DFT results

ordered TaMoSe$_{2.5}$Te$_{1.5}$ (space group P3m1, No. 156) was studied in rVV10, where its magnetic moment equals 0.0 μB per atom.
Ti$_3$TaGe$_2$ (space group P$\bar{3}$m1, No. 164) was studied in WC, where its density of states within about 0.2 eV of the Fermi level equals 0.632 states/eV per atom.